Computed values

BeAl2SiN4 [Pna21]
functional: DFT (r2SCAN)
shear modulus: 151 GPa
Young's modulus: 369 GPa